At the PBEsol level, AuTaCl6 in R-3, no. 148 shows an average volume per atom of 23.6 Å³ per atom. According to LDA, SrH2S2 in P-3m1, no. 164 has a polycrystalline shear modulus in the Voigt-Reuss-Hill approximation of 7.26 GPa, an E_Hill of 19.53 GPa, an elastic modulus C11 of 38.41 GPa, an elastic modulus C12 of 24.93 GPa and an elastic modulus C13 of 12.03 GPa. According to mTASK, KNiO6I in P312, no. 149 has a median energy of optical transitions of 4.797 eV. According to PBEsol, ZrCoGe in Pnma, no. 62 (uniaxial strain ε = +2% along [010]) has an average volume per atom of 15.1 Å³ per atom.